DFT results

Formula  Symmetry  Theory  Volume [Å³ per atom]
Al4NiPt2Rh  Cmmm, No. 65  DFT-r2SCAN  13.4